First-principles data

w-AlN, point defect C(N), q = -1
functional: HSE06 hybrid DFT
carbon–aluminum distance for the 3 closest aluminum neighbors: 1.88 Å
k_stretch(C–Al) for the 3 nearest Al atoms: 13.7 eV/Å²
d(C–Al) for the 4th nearest Al atom: 1.91 Å
C–Al stretching force constant for the 4th nearest Al atom: 11.7 eV/Å²